Simulation summary

vdW-DF-cx predicts that In2AlN3 (space group No. 164) has a calculated min. direct gap of 1.024 eV.